crystal	space group	system	theory	remark	result	experiment
Fe2Al	P-3m1, No. 164	-	OFR2	doubtful: it includes the strain energy of another functional's geometry	formation energy -0.25 eV/atom	-
dirhodium trioxide(100) surface	Pbcn, No. 60	14.5 Å film	SCAN+rVV10	-	calculated VBM–CBM gap 0.95 eV	bulk Rh2O3 (I, R-3c): band gap 1.4 eV
TaCo4Al5(101) surface	P4/mmm, No. 123	8.3 Å film	DFT-PBEsol	-	surface formation energy 2.95 J m⁻²	-
Mo2As3	P21/m	(100) surface, 12.0 Å film	DFT-PBEsol	-	surface formation energy 1.03 J m⁻²	-